Mo (Im-3m), free-standing 0.67 nm thick (110) film, 3 atomic layers, with 7.1 Cl atoms/nm² adsorbed in an ordered layer on the top face; r²SCAN; relaxed d_1,2 (top layer = 1) 2.196 Å; relaxed d_2,3 (top layer = 1) 2.152 Å
cubic rhodium aluminide (Pm-3m, cubic), self-supporting film (orientation (100), thickness 0.45 nm), 3 atomic layers, both faces Al-terminated; r²SCAN (remark: the relaxation wasn't fully converged; magnetic here, unlike the bulk, perhaps spuriously); relaxed d_1,2 (top layer = 1) 1.462 Å; relaxed d_2,3 (top layer = 1) 1.462 Å
cubic gold (Fm-3m, cubic), self-supporting film (orientation (100), thickness 3.1 nm), 15 atomic layers; r²SCAN; relaxed d_1,2 (top layer = 1) 2.022 Å; relaxed d_2,3 (top layer = 1) 2.057 Å; relaxed d_3,4 (top layer = 1) 2.057 Å
cubic silver (Fm-3m, cubic), self-supporting film (orientation (100), thickness 0.62 nm), 3 atomic layers; r²SCAN; relaxed d_1,2 (top layer = 1) 2.016 Å; relaxed d_2,3 (top layer = 1) 2.016 Å
orthorhombic titanium disilicide (Fddd, orthorhombic), self-supporting film (orientation (010), thickness 1.85 nm), with a the shortest axis and c the longest, 27 atomic layers, both faces Si-terminated and cut 0.72 Å above the next Ti layer; r²SCAN; relaxed d_1,2 (top layer = 1) 0.596 Å; relaxed d_2,3 (top layer = 1) 0.671 Å; relaxed d_3,4 (top layer = 1) 0.477 Å
Os (P63/mmc), free-standing 1.19 nm thick (10-10) film, 10 atomic layers, both faces Os-terminated and cut 0.79 Å above the next layer; r²SCAN (remark: magnetic here, unlike the bulk, perhaps spuriously); relaxed d_1,2 (top layer = 1) 0.658 Å; relaxed d_2,3 (top layer = 1) 1.587 Å; relaxed d_3,4 (top layer = 1) 0.773 Å
cubic ruthenium aluminide (Pm-3m, cubic), self-supporting film (orientation (111), thickness 1.12 nm), 13 atomic layers, both faces Al-terminated, with 6.5 H atoms/nm² adsorbed in an ordered layer on the top face; r²SCAN; relaxed d_1,2 (top layer = 1) 0.694 Å; relaxed d_2,3 (top layer = 1) 0.965 Å; relaxed d_3,4 (top layer = 1) 0.841 Å
Al3Sc (Pm-3m), free-standing 2.36 nm thick (111) film, 10 atomic layers; r²SCAN; relaxed d_1,2 (top layer = 1) 2.419 Å; relaxed d_2,3 (top layer = 1) 2.387 Å; relaxed d_3,4 (top layer = 1) 2.365 Å
hexagonal ruthenium (P6<sub>3</sub>/mmc, hexagonal), self-supporting film (orientation (0001), thickness 1.71 nm), 8 atomic layers, with 7.9 N atoms/nm² adsorbed in an ordered layer on the top face; r²SCAN; relaxed d_1,2 (top layer = 1) 2.131 Å; relaxed d_2,3 (top layer = 1) 2.162 Å; relaxed d_3,4 (top layer = 1) 2.122 Å
NiAl (Pm-3m), free-standing 0.61 nm thick (110) film, 3 atomic layers, with 8.6 N atoms/nm² adsorbed in an ordered layer on the top face; r²SCAN (remark: the adsorbed layer is unstable against desorbing as molecules); relaxed d_1,2 (top layer = 1) 2.104 Å; relaxed d_2,3 (top layer = 1) 2.018 Å
cubic cobalt disilicide (Fm-3m, cubic), self-supporting film (orientation (110), thickness 0.75 nm), 4 atomic layers, with 5 N atoms/nm² adsorbed in an ordered layer on the top face; r²SCAN; relaxed d_1,2 (top layer = 1) 1.887 Å; relaxed d_2,3 (top layer = 1) 1.869 Å; relaxed d_3,4 (top layer = 1) 1.841 Å
tetragonal molybdenum disilicide (I4/mmm, tetragonal), self-supporting film (orientation (110), thickness 1.81 nm), 8 atomic layers, with 5.6 N atoms/nm² adsorbed in an ordered layer on the top face; r²SCAN; relaxed d_1,2 (top layer = 1) 2.218 Å; relaxed d_2,3 (top layer = 1) 2.274 Å; relaxed d_3,4 (top layer = 1) 2.265 Å
Rh (Fm-3m), free-standing 0.66 nm thick (111) film, 3 atomic layers, with 8 F atoms/nm² adsorbed in an ordered layer on the top face; r²SCAN; relaxed d_1,2 (top layer = 1) 2.116 Å; relaxed d_2,3 (top layer = 1) 2.155 Å
hexagonal tantalum nitride (P-6m2, hexagonal), self-supporting film (orientation (0001), thickness 0.72 nm), 5 atomic layers, both faces Ta-terminated, with 6.7 O atoms/nm² adsorbed in an ordered layer on the top face; r²SCAN; relaxed d_1,2 (top layer = 1) 1.477 Å; relaxed d_2,3 (top layer = 1) 1.429 Å; relaxed d_3,4 (top layer = 1) 1.420 Å
WSi2 (I4/mmm), free-standing 1.78 nm thick (101) film, 18 atomic layers, both faces Si-terminated and cut 0.99 Å above the next W layer; r²SCAN; relaxed d_1,2 (top layer = 1) 0.959 Å; relaxed d_2,3 (top layer = 1) 0.868 Å; relaxed d_3,4 (top layer = 1) 1.012 Å
NiSi2 (Fm-3m), free-standing 0.62 nm thick (111) film, 6 atomic layers, both faces Si-terminated and cut 0.78 Å above the next Ni layer; r²SCAN; relaxed d_1,2 (top layer = 1) 0.694 Å; relaxed d_2,3 (top layer = 1) 0.696 Å; relaxed d_3,4 (top layer = 1) 1.632 Å
Ir (Fm-3m), free-standing 0.77 nm thick (100) film, 4 atomic layers, with 6.7 O atoms/nm² adsorbed in an ordered layer on the top face; r²SCAN; relaxed d_1,2 (top layer = 1) 1.911 Å; relaxed d_2,3 (top layer = 1) 1.945 Å; relaxed d_3,4 (top layer = 1) 1.822 Å
orthorhombic nickel monosilicide (Pnma, orthorhombic), self-supporting film (orientation (001), thickness 0.84 nm), 12 atomic layers, both faces Si-terminated and cut 0.59 Å above the next Ni layer, with 5.9 F atoms/nm² adsorbed in an ordered layer on the top face; r²SCAN; relaxed d_1,2 (top layer = 1) 0.644 Å; relaxed d_2,3 (top layer = 1) 0.594 Å; relaxed d_3,4 (top layer = 1) 0.460 Å